r2SCAN meta-GGA run on AlN (P63mc), periodically ordered alloy containing 1 Sc_Al per 8 Al lattice sites, B4 parent lattice, cell formula Al7ScN8, cell symmetry P3m1, total charge 0, tensile axis [0001], uniaxial stress conditions finished: true stress at 15% tensile strain = 36.4 GPa, true stress at 15.6% tensile strain = 36.4 GPa, true stress at 16% tensile strain = 36.4 GPa
DFT (PBEsol) run on Si (Fd-3m), periodically ordered alloy containing 1 As_Si per 16 Si lattice sites, neutral Si15As supercell, space group F-43m, uniaxial tension along [111], all other stress components relaxed finished: true stress at 15% tensile strain = 16.9 GPa, true stress at 17.5% tensile strain = 17.4 GPa, true stress at 20% tensile strain = 17.3 GPa, true stress at 21.2% tensile strain = 17.2 GPa, true stress at 22.5% tensile strain = 16.3 GPa